compound & space group & system & functional & remark & initial-state chemical shift of the Al 2p binding energy with respect to the defect-free host, averaged over 2 atoms located 1.6 Å from the center of the defect [eV] & initial-state chemical shift of the Al 2p binding energy with respect to the defect-free host, averaged over 2 atoms located 2.2 Å from the center of the defect [eV] & initial-state chemical shift of the Al 2p binding energy with respect to the defect-free host, averaged over 2 atoms located 3.0 Å from the center of the defect [eV] & Al 2p initial-state CLS (binding-energy scale, perfect-crystal reference) of one atom at a distance of 4.8 Å from the defect centre [eV] \\
\hline
α-Al2O3 & R-3c, #167 & O self-interstitial (O(i)), charge state -2 & r2SCAN meta-GGA & such values missed their lab check, which had only other elements & -0.53 & -0.62 & -0.52 & -0.92 \\